Calculated properties

Q: What does r²SCAN+rVV10//rev-vdW-DF2 give for CH<sub>3</sub>CH<sub>2</sub>CH<sub>3</sub>* → CH<sub>3</sub>CH<sub>2</sub>CH<sub>2</sub>* + H* on Al/Ir-terminated IrAl(110) (remark: the same calculation in rev-vdW-DF2 missed its lab check)?
A: The E<sub>TS</sub> − E<sub>IS</sub>, with the adsorbed reactant as initial state is 0.60 eV and the energy of the activated complex relative to the reactant in the gas phase is 0.16 eV.

Task: estimate the r²SCAN+rVV10//rev-vdW-DF2 result for the reaction cyclo[C(CH2CH3)CH2CH2CH2CH2]* → cyclo[C(CH2CH3)CH2CH2CH2CH]* + H* on Ir(211) (remark: the same calculation in rev-vdW-DF2 missed its lab check; the top lies below the separated reactants or products).
Answer: E<sub>TS</sub> − E<sub>IS</sub>, with the adsorbed reactant as initial state -0.09 eV

Q: What does optB88-vdW//rev-vdW-DF2 give for dissociation of adsorbed SiClF<sub>3</sub> into adsorbed SiClF<sub>2</sub> and an adsorbed F atom on Si-terminated PtSi(011) (axes b < a < c) (remark: the same calculation in rev-vdW-DF2 missed its lab check)?
A: The E<sub>TS</sub> − E<sub>IS</sub>, with the adsorbed reactant as initial state is 0.94 eV and the energy of the activated complex relative to the reactant in the gas phase is 0.58 eV.

Q: What does RPBE//rev-vdW-DF2 give for the reaction AlCl2I* → AlClI* + Cl* on Al-terminated Al3Ti(110)?
A: The E<sub>TS</sub> − E<sub>IS</sub>, with the adsorbed reactant as initial state is 0.20 eV and the energy of the activated complex relative to the reactant in the gas phase is -1.06 eV.

Task: estimate the rev-vdW-DF2 result for the bond scission of adsorbed CH<sub>3</sub>CHCHC that gives CH<sub>3</sub>CCHC* and H* on ruthenium (10-11) (remark: this method missed its lab check).
Answer: E<sub>TS</sub> − E<sub>IS</sub>, with the adsorbed reactant as initial state 0.32 eV

Q: What does optB88-vdW//rev-vdW-DF2 give for the CCHCHCCHCC* fragmentation step giving CHCCHCC* + CHC* on an Mo(110) slab (remark: the same calculation in rev-vdW-DF2 missed its lab check)?
A: The E<sub>TS</sub> − E<sub>IS</sub>, with the adsorbed reactant as initial state is 1.09 eV.

Q: What does optB88-vdW//rev-vdW-DF2 give for the reaction WCl3* → WCl2* + Cl* on W(110) (remark: the same calculation in rev-vdW-DF2 missed its lab check; the barrier may be far too high, as the path may not begin at the reactant's lowest pose; further bonds break past the saddle)?
A: The E<sub>TS</sub> − E<sub>IS</sub>, with the adsorbed reactant as initial state is 0.61 eV.

Task: estimate the rev-vdW-DF2 result for the reaction dmap* → CH3N(CH3)CHCH(CH3)O* + H* on Si-terminated NiSi2(111) (dmap: 1-dimethylamino-2-propoxide) (remark: this method missed its lab check; the barrier may be too low, as DFT didn't follow the whole path).
Answer: E<sub>TS</sub> − E<sub>IS</sub>, with the adsorbed reactant as initial state 1.40 eV

Q: What does r²SCAN+rVV10//rev-vdW-DF2 give for scission of chemisorbed SiH<sub>3</sub>CH<sub>3</sub> into adsorbed CH<sub>3</sub> and adsorbed SiH<sub>3</sub> on CsCl-type RuSi(110) with Ru/Si termination (remark: the same calculation in rev-vdW-DF2 missed its lab check; it probably has a faster way to split)?
A: The E<sub>TS</sub> − E<sub>IS</sub>, with the adsorbed reactant as initial state is 1.45 eV and the energy of the activated complex relative to the reactant in the gas phase is -0.41 eV.

Task: estimate the RPBE//rev-vdW-DF2 result for the splitting of adsorbed SiH<sub>3</sub>Br into adsorbed SiH<sub>2</sub>Br and one hydrogen adatom on the silicon-terminated (10-11) plane of hexagonal MoSi<sub>2</sub> (remark: the saddle is mainly another motion than the bond's breaking; further bonds break past the saddle; the reactant is unbound in this method, so this means little).
Answer: E<sub>TS</sub> − E<sub>IS</sub>, with the adsorbed reactant as initial state 0.34 eV

Q: What does RPBE//rev-vdW-DF2 give for the reaction Cu(Cp)* → Cu* + (Cp)* on Al-terminated θ-CuAl2(001) (remark: the saddle has no imaginary mode on a rigid slab; the surface itself rearranges)?
A: The E<sub>TS</sub> − E<sub>IS</sub>, with the adsorbed reactant as initial state is 0.62 eV.

Task: estimate the optB88-vdW//rev-vdW-DF2 result for F atom transfer from adsorbed SiF<sub>2</sub>N(CH<sub>3</sub>)<sub>2</sub> to the Si-terminated NbSi<sub>2</sub>(10-12) surface, leaving SiFN(CH<sub>3</sub>)<sub>2</sub>* (remark: the same calculation in rev-vdW-DF2 missed its lab check).
Answer: E<sub>TS</sub> − E<sub>IS</sub>, with the adsorbed reactant as initial state 1.14 eV